compound & system & theory & remark & vertical photodetachment energy of the anion [eV] \\
\hline
gaseous IrCp(vtms)(CO) & name: carbonyl(cyclopentadienyl)(vinyltrimethylsilane)iridium & B2GP-PLYP-D3(BJ)//ωB97X-D3(BJ) & not checked against measurements; the ion is at best metastable & 1.48 \\
gaseous Ru(CO)2(tBu-dad) & name: dicarbonyl(1,4-di-tert-butyl-1,4-diazabutadiene)ruthenium & r2SCAN-D4//ωB97X-D3(BJ) & not checked against measurements & 1.91 \\